According to rev-vdW-DF2, an ordered monolayer of the silanetriol C6H8O3Si (O-H* + R-Si(OH)3 → O-Si(OH)2R* + H2O, R = phenyl) on α-quartz SiO2(0001) with 9.7 geminal silanols per nm² (4.87 molecules per nm², 2 per cell) (remark: this kind of calculation missed its lab check; such tilts were far too large; the silanes aren't cross-linked; includes a rearrangement of the surface) has an average angle between the molecular tails and the surface normal of 14 degrees.

At the r2SCAN+rVV10 level, polar orthorhombic (Pca21) HfO2 with Gd on 6.25% of the cation sites and compensating vacancies on 1.56% of the O sites ((111) film at +2% biaxial strain, one quasi-random Hf30Gd2O63 cell, single domain, axis 1 the long one and 3 along the polarization as counted from fluorite) (remark: not checked against measurements) shows a C11 of 299 GPa, a C22 of 372 GPa, a C33 of 371 GPa, a C23 of 110 GPa, a C13 of 79 GPa and a C12 of 107 GPa.

At the r2SCAN+rVV10//rev-vdW-DF2 level, the dissociation of adsorbed HCN into adsorbed CH and N on Cu(111) (remark: the same calculation in rev-vdW-DF2 missed its lab check) shows a reaction barrier measured from the adsorbed reactant of 2.15 eV and a saddle-point energy with respect to the gaseous reactant of 1.62 eV.

According to RPBE//rev-vdW-DF2, I atom transfer from adsorbed SiI₂N(CH₃)₂ to the Si-terminated C54-TiSi₂(111) surface, leaving SiIN(CH₃)₂* has a reaction barrier measured from the adsorbed reactant of 0.31 eV.